{"compound": "the gas-phase dissociative ionization e⁻ + Co(C2Me2)(CO)(NO) → Co(C2Me2)(CO) + NO⁺ + 2 e⁻", "system": "C2Me2: 2-butyne", "method": "ωB97M-V//ωB97X-D3(BJ)", "remark": "not checked against measurements; far from the other functionals; spin-contaminated", "thermochemical threshold E_th(0 K) [eV]": 11.19}
{"compound": "In-Ga-Zn oxide (amorphous, 3:1:1 metal atomic ratio)", "system": "O atom (bonded to 3 In; 2.18 Å from the defect) at an O vacancy (charge 0; the missing O was bonded to 2 In and 1 Zn; nearest metals In at 2.0 Å, Zn at 2.1 Å, In at 2.6 Å, In at 2.7 Å and Ga at 3.4 Å)", "method": "DFT (r2SCAN)", "remark": "such values missed their lab check; a learned potential made the glass; it may ionize in a larger cell", "¹⁷O QCC (C_Q) [MHz]": 1.59, "asymmetry parameter of the nuclear quadrupole interaction": 0.67}